With r2SCAN, we obtain for Heusler Fe<sub>2</sub>VAl a shear modulus μ of 164 GPa and a Young's modulus of 401 GPa.